r2SCAN+rVV10 run on hafnium selenide HfSe (space group P6̄m2, #187) finished: bulk modulus = 141 GPa
r2SCAN run on La-Ni-Ga compound La₁₂Ni₆Ga (space group Im3̄, #204) finished: bulk modulus = 40 GPa
r2SCAN+rVV10 run on Zn2Sn2Sb3P (space group C2) finished: bulk modulus = 55 GPa
r2SCAN run on barium magnesium oxide BaMgO₂ (space group P3₁21, #152) finished: bulk modulus = 86 GPa